MgTaRu2 (Fm-3m), compare: structure
functional: RPBE against the same structure relaxed again
RPBE energy above the lower-energy polymorph in the attempt's report: 16 meV per atom

corundum-type Mg4Ta2O9, (0001) facet
functional: r²SCAN
ionization energy: 5.65 eV

Ga1 La2 Ni1 (P21/m)
functional: r²SCAN
magnetization M: 0.00 μB/atom

lithium vanadyl arsenate (LiVO(AsO4)) (P21/m)
functional: r2SCAN+U
G: 39 GPa
Young modulus: 98 GPa

Ag1 Cd1 Ga1 Te3 (I-42d), (110) facet, against: water
functional: band alignment (HSE06, as a correction to r2SCAN+rVV10)
band-edge margin for hydrogen production at pH 7 with the HSE06 hybrid functional: -0.09 eV
VBM offset below the O₂/H₂O redox level at pH 7 (HSE06): 0.20 eV
limiting overpotential available for splitting neutral water on the most stable crystal face at the HSE06 level: -0.09 eV

Ge1 Ni1 O3 (R-3), (10-14) facet
functional: r2SCAN+U+rVV10
surface energy γ: 1.58 J/m^2

cation-ordered wurtzite Zn3WN4
functional: LDA
volume: 11.7 Å³ per atom

Al2 Ge1 N4 Zn1 (Pmn21), (010) facet
functional: r²SCAN
remark: about 0.6 eV less on a face of like energy
semilocal IP: 6.40 eV
semilocal EA: 2.84 eV

barium iridate (BaIrO3) (C2/c)
functional: r²SCAN
Wulff shape elongation: 1.25
equilibrium crystal shape (ECS) flatness: 1.029
proportion of the equilibrium particle surface occupied by the dominant facet type: 21 %
area-averaged γ of the equilibrium crystal shape (ECS): 0.91 J/m^2
formation energy at a particle size of 5 nm: -1.690 eV per atom
sphericity of the equilibrium crystal shape: 0.94

Bi1 La8 Sn5 (I-4)
functional: r2SCAN+rVV10
mass per unit volume: 6.75 g cm⁻³
energy relative to competing phases: 0 meV per atom
crystal binding energy relative to isolated atoms: 4.78 eV per atom
density of states at the Fermi energy: 0.86 per eV per atom

Ba3 Bi3 Sc1 (Cmce), Ag substituting for Sc (AgSc)
functional: r2SCAN+rVV10, against HSE06's band edges
distance of the deepest charge transition level from the closer band edge: 0.54 eV
defect emission peak energy: 0.53 eV
classical capture barrier height in the configuration coordinate diagram: 0.43 eV

O1 P1 Y1 Zn1 (R-3m), (0001) facet
functional: r²SCAN
surface energy γ: 0.54 J/m^2

Gd3 O36 Ta12 Y1 (Cm), (100) facet
functional: r²SCAN
surface energy γ: 1.22 J/m^2

In5 Si1 (Cmmm)
functional: r²SCAN
mass per unit volume: 6.66 g cm⁻³
energy relative to competing phases: 184 meV per atom
crystal binding energy relative to isolated atoms: 2.59 eV per atom
density of states at the Fermi energy: 0.47 per eV per atom

Co1 In8 (P-62m)
functional: r²SCAN
calculated bandgap energy: 0.00 eV

Nb1 S6 Ta2 (C2/m)
functional: r2SCAN+D4
volume: 20.3 Å³ per atom